Calculated properties

alpha-Al2O3, Zr–F complex (Zr_Al–F_O), charge -1, spin 1/2, about C1 symmetry, nucleus: Zr with 5 O at 2.06 to 2.37 Å and 1 F at 2.11 Å, part of the defect and with the most spin / r²SCAN on HSE06 geometries (remark: hardly checked against measurements for such a metal; much of the isotropic part may be the PAW potential's error; the isotropic part is numerically unsure by about 3 MHz; the orbital term is left out, and may be large; the isotropic part lacks core polarization; in a test radical the isotropic part was over 25% off the all-electron value) / isotropic component of the ⁹¹Zr hyperfine tensor 14.3 MHz
Sc,W-codoped polar orthorhombic Hf0.5Zr0.5O2 (Pca2₁) with 12.5% Sc and 6.25% W on the cation sites, zero external stress, random alloy modelled by one Hf13Zr13Sc4W2O64 SQS / r²SCAN+rVV10 / mass per unit volume 7.918 g/cm3 / effective polar phonon frequency 304 cm-1
HfZrO4 [Pc], Y on Zr's site next to interstitial H, net spin 1 μB at charge -1 and 0 μB at charge -2, in a metastable form at charge -1 / HISS (remark: one charge is never the lowest (negative U); such values missed their lab check) / Franck–Condon relaxation energy in charge state -1 after a vertical transition from charge state -2 2.00 eV / Huang-Rhys parameter for charge state -1, from the relaxed geometry of charge state -2 72 / effective phonon energy ħΩ in charge state -1, along the -1/-2 configuration coordinate 25 meV / Franck–Condon relaxation energy in charge state -2 after a vertical transition from charge state -1 2.69 eV / Huang-Rhys parameter for charge state -2, from the relaxed geometry of charge state -1 75 / effective phonon energy ħΩ in charge state -2, along the -1/-2 configuration coordinate 33 meV
non-passivated (11-20) surface of 4H-SiC, C atom (bonded to 3 H and N; the higher in binding energy of 2 such) of intact adsorbed SiMe3(NMe2), coverage = 0.93/nm2 / r²SCAN ΔSCF on r²SCAN+rVV10 geometries (remark: not checked against measurements; at best metastable, as a reacted form is lower) / C 1s core-electron binding energy (CEBE) relative to that of C with 3 H and one N as bonded neighbours in the free Me3SiNMe2 molecule 0.15 eV / initial-state term of the carbon 1s core-level shift (CLS), taking carbon bonded to 3 H and N in an isolated (CH₃)₃SiN(CH₃)₂ molecule as zero 1.88 eV / relaxation contribution to the C 1s XPS chemical shift (referenced to C with 3 H and one N as bonded neighbors in TMSDMA vapor) -1.73 eV
unmodified ZrO2(-111) in the monoclinic phase, ordered monolayer of the phosphonic acid C7H9O3P (R-PO(OH)2 → RPO3H* + H*, R = benzyl, H* on a surface anion) / rev-vdW-DF2 (remark: not checked against measurements; a small difference, which magnifies errors; at one density or more, a proton has passed between the heads, so the equation gives their average form; at one density or more, protons moved, so the layer isn't quite the equation's product) / reaction energy ΔEr per molecule inserted into the monolayer (from 2.25 to 4.51 molecules/nm², negative if downhill) -1.8 eV
zinc-blende BN, substitutional Fe on the B site, spin magnetic moments of 5 and 4 μB in charge states 0 and -1, respectively / HISS (remark: such values missed their lab check) / Eem for electron capture at q = 0 (vertical, if radiative) 2.77 eV / E_abs for electron photoemission to the conduction band from q = -1 (vertical) 3.63 eV / vertical emission energy for radiative hole capture at charge state -1 3.02 eV / E_opt (vertical), hole photoionization to the valence band from charge 0 3.88 eV
pristine GaAs(110), B atom (bonded to 3 Cl, and to As of the surface) of intact adsorbed BCl3, coverage = 0.74/nm2 / HSE06 ΔSCF on r²SCAN+rVV10 geometries (remark: not checked against measurements) / B 1s XPS peak shift in binding energy, referenced to B with 3 bonded Cl neighbours in BCl3 vapour -3.05 eV
layered hexagonal (held flat) AlN with In on 4.17% of the cation sites and Gd on 4.17% of the cation sites, stress-free, one quasi-random Al44In2Gd2N48 cell / r2SCAN meta-GGA (remark: not checked against measurements) / cell length a 3.342 Å / c 4.255 Å